Computed values

rev-vdW-DF2 gives CHOH(ads) → CH(ads) + OH(ads) on Ir(100) (remark: not checked against measurements) a ΔrE for separately adsorbed species of -0.84 eV.